PBEsol+SOC run on UB2 [P6/mmm], (11-20) surface, 10.7 Å film finished: E_vac − EF = 3.73 eV; vs observed: UB2 (P6/mmm): work function 3.3 eV (extrapolated to 0 K from linear high-temperature dependence)
GGA-PBEsol run on tetragonal Li₄IrO₅(100) surface [I4/m, #87], 9.9-Å-thick slab (remark: doubtful: the cell's symmetry or starting geometry may have kept it from a lower structure) finished: E_vac − EF = 5.15 eV
MGGAC run on Zr2Co2Sn [P4/mbm], (100) surface, 10.6 Å film finished: E_vac − EF = 3.52 eV
r2SCAN meta-GGA run on tetragonal RuRhPt₂Al₄(110) surface [P4mm, #99], 4.3-Å-thick slab finished: E_vac − EF = 4.95 eV